DFT-r2SCAN gives RbCu2Al3O6 (R-3m) a rigidity modulus of 84 GPa and an elastic modulus of 215 GPa.
r2SCAN+rVV10 predicts that LiZn8GaSe2S8 (P2/m) has a rigidity modulus of 26 GPa and an elastic modulus of 67 GPa.
DFT-PBEsol gives Zr2Co3Ga (P63/mmc) a rigidity modulus of 72 GPa and an elastic modulus of 191 GPa.
DFT-r2SCAN gives monoclinic Cd₆Si₂As₅Cl₅ (C2, #5) a rigidity modulus of 17 GPa and an elastic modulus of 44 GPa.
DFT-r2SCAN gives MgSc2SnO6 (R-3) a rigidity modulus of 72 GPa and an elastic modulus of 180 GPa.
DFT-r2SCAN gives tetragonal Nb₅K₂O₉ (P4/mmm, #123) a rigidity modulus of 109 GPa and an elastic modulus of 276 GPa.
DFT-r2SCAN predicts that triclinic LuBiSc₂B₄O₁₂ (P1, #1) has a rigidity modulus of 51 GPa and an elastic modulus of 135 GPa.
r2SCAN+rVV10 predicts that tetragonal ThLa₆BaAs₇O (P4/mmm, #123) has a rigidity modulus of 44 GPa and an elastic modulus of 111 GPa.
DFT-r2SCAN predicts that hexagonal Au₃CuY₃CaSi₄ (P6₃/mmc, #194) has a rigidity modulus of 51 GPa and an elastic modulus of 129 GPa.
DFT-r2SCAN gives rhombohedral Al₄Ta₂C₅ (R3̄m, #166) a rigidity modulus of 153 GPa and an elastic modulus of 374 GPa.
r2SCAN+U predicts that rhombohedral MnMg₄Ge₃O₁₂ (R3̄, #148) has a rigidity modulus of 107 GPa and an elastic modulus of 269 GPa.
DFT-r2SCAN gives rhombohedral K₆Rb₆Cs₂Si₄Te₃F₂₄ (R3̄m, #166) a rigidity modulus of 8 GPa and an elastic modulus of 20 GPa.
DFT-r2SCAN gives orthorhombic Co₂V₃B₄ (Immm, #71) a rigidity modulus of 207 GPa and an elastic modulus of 493 GPa.
DFT-r2SCAN predicts that rhombohedral MoGd₆O₁₂ (R3̄, #148) has a rigidity modulus of 67 GPa and an elastic modulus of 174 GPa.
r2SCAN+rVV10 gives orthorhombic Nd₅B₄C₄S₅ (Cmce, #64) a rigidity modulus of 67 GPa and an elastic modulus of 169 GPa.
r2SCAN+rVV10 gives tetragonal Ir₆Ba₂Na₃B₆ (I4/mmm, #139) a rigidity modulus of 42 GPa and an elastic modulus of 100 GPa.
r2SCAN+rVV10 predicts that rhombohedral CsSiF₅ (R3m, #160) has a rigidity modulus of 5 GPa and an elastic modulus of 14 GPa.
DFT-r2SCAN gives tetragonal Nb₂Ta₃S₂ (I4/mmm, #139) a rigidity modulus of 55 GPa and an elastic modulus of 137 GPa.
DFT-r2SCAN gives trigonal Co₇Ge₂ (P3̄m1, #164) a rigidity modulus of 79 GPa and an elastic modulus of 208 GPa.
DFT-r2SCAN gives tetragonal Ir₂Mn₄KAs₂ (P4/mmm, #123) a rigidity modulus of 43 GPa and an elastic modulus of 102 GPa.
DFT-r2SCAN predicts that monoclinic Zr₄Sc₂GeSe₁₂ (C2/m, #12) has a rigidity modulus of 24 GPa and an elastic modulus of 57 GPa.
DFT-r2SCAN predicts that monoclinic Ta₆B₄C₅ (C2/m, #12) (non-spin-polarized) has a rigidity modulus of 218 GPa and an elastic modulus of 533 GPa.
DFT-r2SCAN gives monoclinic zinc tin phosphide (Cm, #8) a rigidity modulus of 43 GPa and an elastic modulus of 107 GPa.
r2SCAN+D4 gives B2TeO6 (P21/c) a rigidity modulus of 49 GPa and an elastic modulus of 116 GPa.